Calculations on the (010) surface plane of FeNb2O6 (space group C2/m, monoclinic) (5.6 Å thick layer) with HSEsol yield an electron affinity (EA) of 2.8 eV.

With HSE06, we obtain for the (010) surface plane of Al2Cs2P2S (space group C2/m, monoclinic) (7.9 Å thick layer) an electron affinity (EA) of 1.9 eV.

With AM05, we obtain for the (110) surface plane of AgCl6Cs2Fe (space group Fm-3m, cubic) (7.1 Å thick layer) (remark: not the ground state) an electron affinity (EA) of 5.3 eV.

Calculations on the (110) surface of Ba4SbBr5 (space group C2/m) (14.2 Å film) with r²SCAN yield an electron affinity (EA) of 2.2 eV.

With PBEsol, we obtain for a film with its surfaces parallel to the (11-20) planes of Br6CdInTl (roughly 10 Å in thickness, outermost Br sites occupied by I) an electron affinity (EA) of 4.1 eV.

Calculations on the (11-20) surface plane of Br2INa (space group P6_3/mmc, hexagonal) (9.2 Å thick layer) with PBEsol yield an electron affinity (EA) of 4.5 eV.

Calculations on the (100) surface plane of InMg2NaSe4 (space group I-42m, tetragonal) (6.2 Å thick layer) with PBEsol+D3 yield an electron affinity (EA) of 3.8 eV.

With PBEsol, we obtain for the (11-20) surface plane of N2TeZr2 (space group P6_3/mmc, hexagonal) (3.7 Å thick layer) an electron affinity (EA) of 4.7 eV.

With HLE17, we obtain for a 2D sheet of F6MoZn (space group C2/m, monoclinic) (2 ML) an electron affinity (EA) of 8.6 eV.

With HSE06, we obtain for the (110) surface of La2Pd2O5 (space group P42/m) (9.4 Å film) an electron affinity (EA) of 1.8 eV.

With vdW-DF2, we obtain for the (100) surface of CdHg2SSe2 (space group Cmc21) (19.2 Å film) an electron affinity (EA) of 5.5 eV.

Calculations on a (110) film of MgF2 (about 10 Å thick, with Br for the outermost F) with rVV10 yield an electron affinity (EA) of 4.1 eV.

Calculations on the (11-20) surface of CsBrF6 (space group R-3m) (8.6 Å film) with HSE06 yield an electron affinity (EA) of 4.1 eV.

With r2SCAN+rVV10, we obtain for the (010) surface plane of Li3Ni2O6Sb (space group C2/m, monoclinic) (4.5 Å thick layer) an electron affinity (EA) of 4.0 eV.

Calculations on the (11-20) surface plane of ordered Cd0.5Hg0.5S0.25Te0.75 (space group R3m, rhombohedral) (6.7 Å thick layer) with r²SCAN yield an electron affinity (EA) of 4.2 eV.

Calculations on the (100) surface plane of Al2InNP2 (space group I-4m2, tetragonal) (3.7 Å thick layer) with TASK yield an electron affinity (EA) of 2.6 eV.